Task: estimate the r²SCAN result for the Ni 2p level in NiTa3S6 (space group #182) (reference: NiAl, in space group 221).
Answer: binding energy from the Fermi level 852.14 eV, binding energy shift -0.66 eV, initial state part of the shift 0.46 eV and screening part of the shift -1.12 eV